Formula	Symmetry	Case	Theory	Remark	Result
monoclinic HfO₂	P2₁/c	pair made of an Al-for-Hf substitution and a W-for-Hf substitution, charge -1, spin 1, about C1 symmetry, nucleus: Al with 6 O at 1.85 to 2.12 Å, part of the defect, 3.35 Å from the atom with the most spin	hybrid DFT (HSE06)	-	net spin on the atom (in its Voronoi cell) 0.008 electrons; net s spin on the atom (in its PAW sphere) 0.004 electrons; net p spin on the atom (in its PAW sphere) 0.002 electrons
beta-Ga2O3	C2/m	Sn on Ga's site next to interstitial O, charge 0, spin 1/2, on the Ga site with 6 O at a mean 2.00 Å, about C1 symmetry, nucleus: Sn with 7 O at 2.04 to 2.20 Å, part of the defect, 2.2 Å from the atom with the most spin	PBEsol on HSE06 geometries	this charge is never the stable one	net spin on the atom (in its Voronoi cell) -0.005 electrons